| crystal | theory | remark | reaction energy (each species adsorbed separately) [eV] |
|---|---|---|---|
| CH$_3$NC(ads) → CH$_2$NC(ads) + H(ads) on the Ru(0001) surface | RPBE//rev-vdW-DF2 | not checked against measurements | 0.08 |
| the reaction SiC* → C* + Si* on Mo(321) | optB88-vdW//rev-vdW-DF2 | not checked against measurements | 0.00 |